* HF-aided reaction of Si(NH2)2(OH)-NHSiH3 (SiN cluster model) with liquid water to break the Si-N bond, 3 further explicit waters, etchant at 1 mol/L, associative path: B3LYP-D4/C-PCM (remark: this method missed its lab check; probably overstates the barrier, as another protonated group would leave first; ωB97M-V's Si-N barriers are far below those from measured etch rates) free energy difference at 25 °C between the two points that fix the ωB97M-V barrier (upper minus lower) 53.3 kJ mol⁻¹
* ZrO2 with the monoclinic P21/c structure, Zn acceptors on 3.12% of the cation sublattice, O-site vacancies (1.56%) providing charge compensation, clamped to the polar phase's (111) plane at +2% biaxial strain, in its own lowest orientation, one quasi-random Zr31ZnO63 cell: PBEsol (remark: not checked against measurements) mean static relative permittivity at constant strain 22.1, ε_⊥ at constant strain (long axis ≈55°, twofold axis ≈55° to the film normal, normal within the obtuse monoclinic angle) 23.2, average high-frequency dielectric constant ε_∞ 5.43, smallest principal value of ε_r^S (static) 18.9, middle principal static relative permittivity at fixed strain 23.3, maximum principal value of the clamped static dielectric tensor (constant strain) 24.3
* HCOOH(a) → HCO(a) + OH(a) on chlorine-precovered molybdenum (110) at 8.9 Cl nm⁻², 1.12 nm² cell: optB88-vdW//rev-vdW-DF2 (remark: the same calculation in rev-vdW-DF2 missed its lab check on clean surfaces' barriers; the layer rearranges into a higher form than its reference, and a lower one may exist) transition-state energy relative to the adsorbed reactant 1.02 eV, reverse activation energy relative to the separately adsorbed products 1.60 eV, transition-state energy referenced to the vapor-phase reactant 0.71 eV
* bare silicon (001) surface with a 2×1 reconstruction, band of the Si-Sn stretch of SnH3 bonded to Si (mixed with the motion of the slab's own bonds; one mode per cell) at the reacting site after the step SnH4(g) → SnH3* + H* (at the two atoms of one dimer (bare Si and bare Si)), 2.4 nm² cell: r2SCAN+rVV10 (remark: the product may have lower forms) mean bond distance of the stretching bonds 2.569 Å, longitudinal Cartesian force constant between the bonded atoms 7.3 eV/Å²
* cleavage of the Si–N bond by aqueous OH⁻ in the Si(NH2)3-N(CH3)2 cluster model of SiCN, 3 further explicit waters, etchant at 1 mol/L, associative path: ωB97M-V/SMD//B3LYP-D4 (remark: this method missed its lab check) electronic energy ΔE of the prereaction complex referenced to the free reactants -37.6 kJ mol⁻¹, ΔE_el(separated reactants → TS1, Si–O formation + H transfer) 0.2 kJ mol⁻¹, first-intermediate (adduct) electronic energy relative to the free reactants -39.1 kJ mol⁻¹, electronic energy of the second saddle point (H transfer) relative to the separated-reactant asymptote -31.7 kJ mol⁻¹, E_el(INT2, adduct) − E_el(separated reactants) -63.0 kJ mol⁻¹, third-step (Si–N bond scission) transition-state electronic energy relative to the reactants at infinite separation -53.0 kJ mol⁻¹
* N_O defect in a-In-Zn-O (In/Zn = 5/1), at an O site originally bonded to Zn at 1.93 Å, In at 2.10 Å, In at 2.14 Å: HSE06 (remark: a learned potential made the glass; not checked against measurements, and a related check on crystals missed; a single hole may be bound too weakly; one site in one model) effective U parameter (correlation energy) -0.23 eV
* Si–O bond cleavage in Si(OSiH3)F2-OSiH3 (SiO2 cluster model) by HF with acetic acid in aqueous solution, 3 further explicit waters, etchant at 1 mol/L, its parts already together, an alternative to the lowest path found, associative path: ωB97M-V/SMD//B3LYP-D4 (remark: this method missed its lab check) maximum Gibbs energy rise from the reactants or any minimum to a later transition state at 25 °C 40.8 kJ mol⁻¹
* zincblende gallium antimonide, Ta_i center: DD-RSH-CAM (remark: an unsure finite-size correction; a lower state may be missing; this method missed its lab check on levels) ZPL position for electron capture by a center of charge +2 0.55 eV, Franck–Condon shift for electron capture at charge +2 0.11 eV, mean phonon energy of the q → q − 1 electron-capture transition with q = +2 18 meV, Huang–Rhys factor S (lower bound, electron capture, q = +2) 6.4, classical nonradiative multiphonon (NMP) barrier for electron capture in charge state +2 0.42 eV, emission maximum assuming radiative electron capture by a center of charge +2 0.44 eV